Simulation summary

formula & space group & case & method & remark & result \\
\hline
SiH$_{3}$SiHSiH$_{3}$ on Ni/Si-terminated NiSi(111) & - & - & rev-vdW-DF2 & - & net adsorbate charge (Bader partitioning of the electron density) 0.04 e; Δφ on adsorption at 1.16 nm² per adsorbate -0.12 eV; top harmonic vibrational frequency of the adsorbed species 2152 cm-1 \\
indium gallium zinc oxide (InGaZnO$_{4}$) & No. 10 & missing In atom, Ga and Zn ordered in rows, charge -1, spin 1, on the In site with 6 O at a mean 2.19 Å, about C2h symmetry, nucleus: Ga with 5 O at 1.86 to 2.21 Å, 3.97 Å from the atom with the most spin, mean of 4 alike & DD-PBE0 on HSE06 geometries & this charge is never the stable one; the isotropic part lacks core polarization & A$_{iso}$(⁶⁹Ga) -1.80 MHz; anisotropic part (A∥ − a$_{iso}$)/2 of the ⁶⁹Ga hyperfine interaction 0.15 MHz \\
gas-phase reaction Se(SiMe3)2 + NH3 → Se(SiMe3)(NH2) + SiHMe3 & - & - & transition-state theory on CCSD(T)//PBE0-D3(BJ) & not checked against measurements; a lower saddle may have been missed; the barrier from the reactants' complex may be much higher & lg(k′/s⁻¹) at 200 °C and 100 Pa coreactant partial pressure, pseudo-first-order -40.5; lg(k′/s⁻¹) at 300 °C and 100 Pa coreactant partial pressure, pseudo-first-order -32.9; lg(k′/s⁻¹) at 400 °C and 100 Pa coreactant partial pressure, pseudo-first-order -27.5 \\
bare monoclinic HfO2(-111) & - & band of the antisymmetric C-H stretch of CH3 bonded to N (the higher in wavenumber of 2 such; one mode per cell) at the reacting site after the step SiMe3(NMe2) → SiMe3* + NMe2*, 1.3 nm² cell & rev-vdW-DF2 & not checked against measurements; the product may have lower forms & infrared band strength per cell for out-of-plane polarisation 3.6 km/mol \\
gas-phase Bi(SH)$_{2}$⁺ production via e⁻ + Bi(SH)$_{3}$ → Bi(SH)$_{2}$⁺ + SH + 2e⁻ & - & - & PBE0-D3(BJ)//ωB97X-D3(BJ) & not checked against measurements & thermochemical onset at 0 K 9.61 eV \\
O2 adsorbed on hydroxylated monoclinic ZrO2(-111), with 4.5 bridging OH per nm² & - & coverage 0.75 per nm², intact & rev-vdW-DF2//r2SCAN+rVV10 & not checked against measurements & electronic adsorption energy ΔE$_{ads}$, exothermic negative -0.19 eV \\
elementary step AlHI$_{2}$* → AlI$_{2}$* + H* at the Al/Ni-terminated (110) surface of NiAl & - & - & RPBE//rev-vdW-DF2 & this method puts whole depositions too far uphill & reaction energy with each species adsorbed separately -0.14 eV \\
TiN(111), with a full layer of O in the places of the next N, and H on one O in three & - & bis(cyclopentadienyl)dimethylhafnium adsorbed, 0.93 nm² cell & rev-vdW-DF2//r2SCAN+rVV10 & not checked against measurements & adsorption energy for molecular (undissociated) adsorption, negative if favorable -0.86 eV \\
addition of neutral C$_{3}$H$_{4}$O$_{4}$ to [B(OH)$_{3}$] yielding [B(C$_{3}$H$_{3}$O$_{4}$)(OH)$_{2}$(H$_{2}$O)] in aqueous medium & - & ligand, in any protonation state: malonate & ωB97M-V/SMD//B3LYP-D4 with 12 explicit outer waters & not checked against measurements, and ωB97M-V/SMD's mean absolute error on binding constants is 1.8 log units & log10(K$_{eq}$) at T = 25 °C -3.2; standard Gibbs free energy change for the reaction at 25 °C 18.0 kJ mol⁻¹ \\
clean (10$\bar{1}$0) surface of InN & - & reaction Be (adatom) + In (top layer) → Be (top layer) + In (adatom) (incorporation of an adatom), 1.61 nm² simulation cell & r2SCAN+rVV10 & not checked against measurements; a carrier lies partly on the slab's underside & E$_{incorp}$ (negative if energetically favourable) -1.50 eV \\
cyclo[C(CH$_{2}$)CHCHCHCH]_ad + O_ad → cyclo[C(CH)CHCHCHCH]_ad + OH_ad on the (211) surface of Rh & - & - & harmonic transition-state theory on RPBE//rev-vdW-DF2 & - & log₁₀(k$_{1}$/s⁻¹), forward step, per site with θ = 1 for each adsorbed reactant, T = 200 °C -0.3; log₁₀(k$_{1}$/s⁻¹), forward step, per site with θ = 1 for each adsorbed reactant, T = 300 °C 2.0; log₁₀(k$_{1}$/s⁻¹), forward step, per site with θ = 1 for each adsorbed reactant, T = 400 °C 3.6; 300 °C reverse rate constant per site at unit coverages, log10(k/s⁻¹) 4.5 \\
bare Ru(0001) & - & tetrakis(tert-butoxo)hafnium adsorbed, 1.57 nm² cell & RPBE//r2SCAN+rVV10 & not checked against measurements & adsorption energy for molecular (undissociated) adsorption, negative if favorable 2.02 eV \\
dehydrated a-SiO$_{2}$ (strained, exposed Si sites, 1.4 free OH nm⁻²) & - & surface Si atom (bonded to H and 3 O; 1.3 Å below the adsorbate-free surface's top heavy atom) beside reacted SiHCl3 (split into Cl3Si (on O) and H (on Si)), surface coverage 0.69 nm⁻² & PBEsol ΔSCF on r2SCAN+rVV10 geometries & its lab check passed, but had no case like this; one small patch, and a learned potential made the glass; the surface is metastable, as it has a lower form; other products may be lower & Si 2p3/2 binding energy (referenced to the vacuum level of the adsorbate-free surface, calibrated to one measured line) 108.13 eV; Si 2p3/2 relative binding energy (substrate line set to zero) -0.44 eV \\
amorphous gallium zinc oxide with an atomic Ga:Zn ratio of 1:2 & - & O atom (bonded to 2 Ga and 1 Zn; 3.54 Å from the defect) at an O vacancy (charge +2; the missing O was bonded to 1 Ga and 2 Zn; nearest metals Zn at 2.1 Å, Ga at 2.5 Å, Zn at 2.5 Å, Ga at 2.6 Å and Ga at 3.7 Å) & r²SCAN & not checked against measurements; a learned potential made the glass; without the cell's charged background, about 0.2 eV higher per unit of positive charge; with the core hole its sign may differ & ΔE$_{B}$(O 1s, initial state) with respect to the pristine-film O average 0.19 eV; defect-induced initial-state shift in the O 1s binding energy of the same atom -0.09 eV \\
amorphous Al$_{2}$O$_{3}$ surface with OH at an areal density of 7.2 nm⁻² & - & C atom (bonded to 3 H and Si; one of 3 alike) of intact adsorbed SiMe3(NMe2), surface coverage 0.90 nm⁻² & r2SCAN on r2SCAN+rVV10 geometries & one small patch, and a learned potential made the glass; the surface is metastable, as it has a lower form & C Bader charge (ground state) -0.79 e; final-state Bader charge of C, including the core-hole charge -1.41 e; core-hole-induced increase in the adsorbate's Bader electron count (overestimates CT) 0.08; max–min spread in initial-state C 1s chemical shifts among like atoms 0.44 eV \\
Si(110)-H surface (one H on each top Si atom) at an adsorbed HCl coverage of 3.2 per nm² & - & in-plane supercell area: 1.25 nm2 & r2SCAN+rVV10 & a rebuilt layer, which a real surface needn't reach; from a provisional projection & average ICOHP per intact Si–Si back bond before the surface is modified, for a lifted surface Si that goes on to bind 2 added Cl -5.58 eV; ICOHP_avg of the unbroken back bonds to Si following modification (raised surface Si bearing 2 added Cl) -5.59 eV \\
coincidence interface of Rh(111) with Al-terminated α-Al2O3(0001) & - & 3:1 lattice match, 30° rotation, strains of -2.2% and -2.2% in Al$_{2}$O$_{3}$ & RPBE & the same calculation in r2SCAN missed its lab check; an idealized interface & interfacial adhesion energy 0.71 J/m^2 \\
dissociative ionization of gaseous FeCl(CO) into Fe(CO) + Cl⁺ + 2 e⁻ by electron impact & - & - & ωB97M-V//ωB97X-D3(BJ) & not checked against measurements; a ground state's spin is unsure & thermochemical onset at 0 K 17.97 eV \\
Pca2₁ HfO$_{2}$ with 6.25% Si on the cation sites & - & (111) thin film, +1% epitaxial strain, one Hf$_{30}$Si$_{2}$O$_{64}$ SQS supercell, lowest unconstrained path found for ferroelectric switching of 32 f.u. & r2SCAN+rVV10 & the saddle is unconfirmed & transition-state cell volume normalized per cation site 32.98 Å³; calculated energy gap (at the transition state) 5.01 eV \\
bcc Mo(110) / Lu-terminated CrB-type LuSi(010) junction & - & bottom-to-top order, 9:4 surface-cell match, maximum strain 1.5%, 19° twist between close-packed rows of successive crystals & LAK + Landauer transport & the same calculation in r2SCAN missed its lab check on sharp joins of pure metals; an idealized interface & RA 4.51 fΩ m²; electron reflection coefficient R (mean), bottom Mo side incidence 86.4 %; mean electron reflection probability for incidence from the upper LuSi 50.9 %; Landauer G/A 0.1520 ×10¹⁵ S/m² \\
a free-standing (10-10) film of 6 cation layers cut from wurtzite (P63mc) ZnO & - & in-plane lattice relaxed, with areas as cut, bare & r2SCAN+rVV10 & not checked against measurements & ratio of mid-film to bulk polar displacement along the bulk polar direction 102 %; modulus of the in-plane polar displacement u$_{IP}$ (cations relative to anions, slab centre) 0.636 Å; out-of-plane polar displacement of cations relative to anions at the film centre (magnitude) 0.000 Å \\
amorphous indium gallium oxide with an atomic In:Ga ratio of 1:1 & - & In atom (neighbours O at 2.11, 2.12, 2.24, 2.25, 2.25, 2.41 and 2.52 Å; nearest metal Ga at 3.01 Å; 4.79 Å from the defect) at an O vacancy (charge +1; the missing O was bonded to 3 In and 1 Ga; nearest metals In at 2.1 Å, In at 2.2 Å, In at 2.5 Å, Ga at 3.2 Å and Ga at 3.2 Å) & r²SCAN & a learned potential made the glass; this form is never the stable one in HSE06 & s contribution to the local spin moment in the PAW sphere 0.005 electrons; p spin population ρ$_{p}$ inside the atom's PAW sphere 0.002 electrons; d-orbital spin population in the atom's PAW sphere 0.000 electrons \\
Si substituting for Hf in free-standing monolayer 1T-HfS$_{2}$ & - & - & r2SCAN+rVV10 + spin-orbit coupling & such values missed their lab check & (0/-1) defect level above the top of the valence band 1.46 eV; (0/-1) defect level below the bottom of the conduction band 0.10 eV; absolute (0/-1) transition level (vacuum level = 0) -5.18 eV; (-1/-2) defect level above the top of the valence band 1.91 eV; (-1/-2) defect level below the bottom of the conduction band -0.34 eV; absolute (-1/-2) transition level (vacuum level = 0) -4.73 eV \\
C$_{7}$H$_{4}$NO$_{4}$⁻(aq) & - & singlet, protonated at ring N; ligand, in any protonation state: dipicolinate & B3LYP-D4/C-PCM with no outer waters & - & length of the N–H bond to the most positive H atom 1.030 Å; zero-point energy 278.2 kJ mol⁻¹ \\